Simulation summary

Q: What does DFT (r2SCAN) give for SrPtAu11 (space group C2/m, #12)?
A: The Im ε_inter at ħω = 3 eV is 11 and the Im ε_inter at ħω = 5 eV is 5.4.

Task: estimate the DFT (r2SCAN) result for La2Zn7Al (space group P-4m2).
Answer: Im ε_inter at ħω = 3 eV 10 and Im ε_inter at ħω = 5 eV 8.8